Crystal	System	Functional	Remark	Initial-state O 1s binding-energy shift (relative to its element's mean in the defect-free film) [eV]	Initial-state O 1s binding-energy shift (relative to the same atom without the defect) [eV]
InGaZnO4 in the amorphous phase	O atom (bonded to 1 In and 2 Ga; 3.48 Å from the defect) at interstitial H (charge -1; as a hydroxyl; nearest metals Ga at 2.5 Å, Ga at 2.7 Å, In at 2.8 Å, Ga at 3.2 Å and Zn at 3.2 Å)	r2SCAN	not checked against measurements; a learned potential made the glass; it may ionize in a larger cell; metals trap two of the electrons, and in HSE06 such forms are almost never as stable as charge +1; includes a lasting rearrangement of the glass; without the cell's charged background, about 0.2 eV higher per unit of positive charge; with the core hole its sign may differ	0.46	-0.10